Relaxed structures from a DFT study of the aqueous cleavage of the Ti-O bond of Ti(OH)3-OTi(OH)3 (a cluster model of TiO2) by F⁻; 4 further explicit waters

They can include metastable forms and fragments. Learned potentials proposed many of the starting structures.

The reactants' complex (1 F, 14 H, 11 O and 2 Ti atoms, charge -1, singlet), relaxed in B3LYP-D4 in a continuum of water:
28
pbc="F F F"
O -0.248 3.207 -1.029
Ti 0.22 1.571 -1.66
O -1.292 0.58 -1.894
O 1.153 1.806 -3.223
O 1.221 0.688 -0.442
Ti 1.165 0.142 1.309
O 1.012 1.586 2.407
O -0.305 -0.907 1.494
O 2.651 -0.83 1.688
F -0.214 -3.046 0.151
O 2.339 -3.307 0.608
O -2.445 0.682 0.718
O -1.133 -2.086 -2.062
O -1.212 2.962 1.523
H -0.608 3.276 -0.107
H -1.233 -0.418 -1.975
H 1.378 1.091 -3.839
H 0.247 2.189 2.227
H -0.317 -1.785 0.982
H 2.648 -1.768 1.348
H 1.358 -3.263 0.423
H 2.449 -4.05 1.221
H -2.223 0.704 -0.238
H -1.774 0.054 1.075
H -0.525 -2.351 -2.768
H -0.751 -2.479 -1.223
H -1.789 3.581 1.994
H -1.772 2.171 1.294

The products' complex (1 F, 14 H, 11 O and 2 Ti atoms, charge -1, singlet), relaxed in B3LYP-D4 in a continuum of water:
28
pbc="F F F"
O 0.652 -2.605 0.455
Ti 1.187 -1.235 1.497
O 2.177 -0.086 0.463
O 2.244 -1.852 2.87
O -0.293 -0.399 2.133
Ti -0.509 1.962 -1.468
O -2.184 1.935 -0.61
O 0.827 2.237 -0.221
O -0.303 0.449 -2.202
F -0.454 3.306 -2.731
O -2.52 -0.466 0.677
O -0.116 2.4 2.43
O -1.218 -1.9 -1.348
O 2.221 -0.558 -2.196
H -0.027 -2.438 -0.256
H 0.185 2.529 1.505
H 1.862 -2.218 3.684
H -2.398 2.681 -0.027
H 1.376 1.463 0.055
H -1.53 -2.45 -2.081
H -1.163 -0.426 1.628
H -2.476 0.419 0.238
H -0.195 1.423 2.48
H -2.224 -1.084 -0.027
H 2.302 -0.314 -0.5
H -0.886 -1.048 -1.751
H 2.169 -1.502 -2.407
H 1.292 -0.221 -2.287

An intermediate (1 F, 14 H, 11 O and 2 Ti atoms, charge -1, singlet), relaxed in B3LYP-D4 in a continuum of water:
28
pbc="F F F"
O 2.855 2.003 1.131
Ti 1.904 0.608 0.388
O 1.263 1.116 -1.267
O 2.963 -0.918 0.186
O 0.559 0.163 1.393
Ti -1.348 -0.313 1.359
O -1.651 -0.893 2.883
O -0.67 -2.047 0.294
O -1.831 1.571 1.321
F -2.901 -0.641 0.285
O -2.557 0.269 -2.253
O -0.167 -1.154 -2.192
O -1.148 2.401 -1.123
O 1.672 -3.109 1.115
H 2.708 2.323 2.035
H 0.432 1.658 -1.282
H 3.897 -0.873 -0.073
H -2.817 -0.102 -1.381
H 0.17 -2.455 0.641
H -1.45 2.124 2.018
H -1.032 -0.703 -2.344
H -2.128 1.118 -2.006
H 0.434 -0.413 -1.957
H -0.475 -1.801 -0.656
H -1.42 2.193 -0.18
H -1.258 3.357 -1.236
H 1.745 -3.119 2.081
H 2.251 -2.362 0.82

An intermediate (1 F, 14 H, 11 O and 2 Ti atoms, charge -1, singlet), relaxed in B3LYP-D4 in a continuum of water:
28
pbc="F F F"
O 2.626 1.385 1.576
Ti 1.438 0.406 0.496
O 1.173 0.679 -1.402
O 2.605 -1.06 0.231
O 0.118 -0.413 1.279
Ti -1.854 -0.659 1.29
O -2.135 -0.985 2.898
O -1.298 -2.671 0.593
O -2.169 1.254 1.161
F -3.503 -1.177 0.494
O 0.367 3.148 -2.038
O 0.195 2.228 0.585
O -1.451 -0.244 -1.323
O 1.099 -3.183 -0.449
H 2.282 2.185 2.003
H 1.687 0.109 -1.994
H 3.435 -0.94 -0.257
H 0.689 2.209 -2.003
H -0.392 -2.848 0.206
H -2.515 1.68 1.958
H 0.154 2.737 -0.256
H -0.482 3.108 -2.502
H -0.749 1.938 0.789
H -1.942 -3.049 -0.024
H -0.542 0.112 -1.46
H -2.041 0.475 -1.592
H 1.484 -3.982 -0.058
H 1.719 -2.444 -0.203

The products' complex (1 F, 14 H, 11 O and 2 Ti atoms, charge -1, singlet), relaxed in B3LYP-D4 in a continuum of water:
28
pbc="F F F"
O 2.213 -3.12 1.355
Ti 0.551 -2.255 1.245
O 0.322 -0.764 2.242
O 2.755 1.146 0.943
O -0.647 -2.416 -0.217
Ti -0.836 1.791 -0.413
O -0.202 3.474 -1.038
O 0.19 0.638 -1.613
O 0.072 1.574 1.004
F -2.497 2.444 0.24
O -2.221 1.953 -2.513
O 1.598 -1.057 -0.247
O -2.061 -0.093 -0.292
O -0.293 -3.471 2.355
H 2.913 -2.787 0.773
H 0.209 0.135 1.81
H -1.553 -0.947 -0.271
H -1.729 2.344 -3.251
H -2.946 2.575 -2.347
H 1.805 1.43 0.969
H 1.005 -0.476 -0.828
H 3.174 1.728 0.292
H 2.197 -0.397 0.178
H -0.258 0.316 -2.408
H -2.675 -0.119 0.457
H -1.321 -3.107 -0.124
H 0.505 3.892 -0.525
H -0.271 -4.431 2.226

The reactants' complex (1 F, 14 H, 11 O and 2 Ti atoms, charge -1, singlet), relaxed in B3LYP-D4 in a continuum of water:
28
pbc="F F F"
O -1.802 2.452 -1.345
Ti -0.629 0.989 -1.48
O -1.763 -0.386 -1.887
O -0.022 1.363 -3.226
O -0.601 0.699 0.388
Ti 0.229 0.271 1.902
O -0.39 0.942 3.547
O -1.573 -1.065 2.148
O 1.25 -1.26 1.976
F -2.036 -2.248 -0.062
O 0.459 -2.773 -0.204
O 1.131 2.335 -0.881
O 1.617 1.54 1.635
O 1.108 -0.49 -1.484
H -1.945 2.975 -2.148
H -1.913 -1.105 -1.211
H 0.742 1.908 -3.461
H 0.112 1.668 3.946
H -1.482 -1.745 2.832
H 1.091 -1.928 1.269
H -0.541 -2.678 -0.172
H 0.652 -3.646 -0.576
H 1.914 2.268 -1.447
H 1.435 2.091 0.037
H -1.79 -1.553 1.291
H 2.479 1.438 2.066
H 0.91 -1.366 -1.056
H 1.357 -0.696 -2.397

An intermediate (1 F, 14 H, 11 O and 2 Ti atoms, charge -1, singlet), relaxed in B3LYP-D4 in a continuum of water:
28
pbc="F F F"
O 3.15 -0.63 0.706
Ti 1.597 -0.511 -0.317
O 1.592 -1.626 -1.574
O 1.379 1.184 -1.095
O 0.017 -0.846 0.753
Ti -0.824 0.483 2.058
O 0.949 1.036 2.509
O -1.434 -0.511 3.235
O -2.291 0.496 0.491
F -1.508 2.201 2.394
O -0.843 -1.735 -2.715
O -1.625 -2.712 -0.274
O -1.268 0.897 -1.887
O 1.745 3.058 0.926
H 3.859 -1.258 0.503
H -2.989 1.157 0.617
H 1.522 1.932 -0.466
H 1.612 0.389 2.791
H 0.109 -1.748 -2.421
H -1.922 0.645 -0.442
H -2.54 -2.464 -0.072
H -0.867 -2.138 -3.596
H -1.495 -2.464 -1.22
H -0.603 -1.553 0.418
H -0.332 1.122 -1.661
H -1.202 0.006 -2.299
H 1.528 2.336 1.577
H 2.684 3.252 1.063

An intermediate (1 F, 14 H, 11 O and 2 Ti atoms, charge -1, singlet), relaxed in B3LYP-D4 in a continuum of water:
28
pbc="F F F"
O 1.189 -0.988 -3.087
Ti 0.672 -0.27 -1.399
O 0.469 1.367 -1.689
O 2.394 -0.294 -0.471
O -0.212 -0.509 0.425
Ti -0.327 0.475 2.209
O -2.038 1.282 1.801
O -0.81 -0.829 3.123
O 1.831 0.121 2.049
F 0.23 1.718 3.527
O 0.355 2.461 0.767
O 0.782 -2.813 -0.924
O -1.381 -0.912 -1.945
O -3.244 0.158 -0.348
H 1.216 -0.368 -3.831
H 2.117 -0.027 1.086
H 3.035 0.37 -0.768
H -1.92 2.173 1.434
H 0.416 2.147 -0.173
H 2.39 0.827 2.405
H 1.427 -2.98 -0.22
H 1.255 2.734 0.999
H 1.165 -3.232 -1.71
H -0.594 -1.393 0.524
H -1.631 -0.731 -2.864
H -2.097 -0.518 -1.368
H -2.812 0.532 0.47
H -3.878 -0.499 -0.024
